Simulation summary

PET-MAD-S 1.6 (machine-learned potential) gives a Hg atom occupying a Zn lattice site in MgPd$_9$Zn$_2$ (space group P4/mmm) (substitution level 1/8) a substitution energy of 1.0 eV.
DFT-PBEsol predicts that Al substituting for Ge in Y5Ge3 (space group P63/mcm) (1 in 12) has a substitution energy of 1.6 eV.
DFT-PBEsol gives a Si atom occupying a Te lattice site in CdCu$_2$GeTe$_4$ (space group I$\bar{4}$2m) (substitution level 1/16) (remark: doubtful) a substitution energy of 1.5 eV.
PET-MAD-S 1.6 (machine-learned potential) predicts that Ga substituting for Si in Ir2Si (space group Pnma) (1 in 8) has a substitution energy of 0.8 eV.